Task: estimate the r2SCAN result for a Ga atom (bonded to 4 O; 2.70 Å from the defect) at interstitial H (charge -1; as H on metal; nearest metals Ga at 1.6 Å, Ga at 2.7 Å, Zn at 2.8 Å, Zn at 3.0 Å and Ga at 3.0 Å) in a-GaZnO (Ga:Zn = 2:1) (remark: not checked against measurements; a learned potential made the glass; usually not the lowest form at this charge; includes a lasting rearrangement of the glass; without the cell's charged background, about 0.2 eV higher per unit of positive charge; with the core hole its sign may differ).
Answer: initial-state Ga 1s core-level binding energy shift relative to the Ga average in the defect-free film 0.15 eV and initial-state gallium 1s core-electron binding energy minus that of the same atom without the defect 0.15 eV